Computed values

formula, symmetry, system, theory, result
ZrSi₂O₆, "C2/c, #15", (110) facet, r2SCAN, surface energy per unit area 1.46 J/m²
Ag₄₀Au₁₅Al, "P1, #1", -, PBEsol, calculated bandgap 0.00 eV